DFT results

Q: What does r²SCAN give for GeSiTe$_3$(001) surface in C2?
A: The specific surface energy is 0.04 J/m^2.

Task: estimate the r²SCAN result for LiIr$_3$O$_8$ in C2/m.
Answer: E$_{form}$ -1.02 eV per atom

Q: What does r²SCAN give for KMgPO$_4$·H$_2$O in Pc?
A: The net magnetic moment μ is 0.00 μ_B/atom.

Task: estimate the r2SCAN+rVV10 result for CsTl$_3$Sn$_4$S$_6$ in P$\bar{1}$.
Answer: bulk modulus B 19 GPa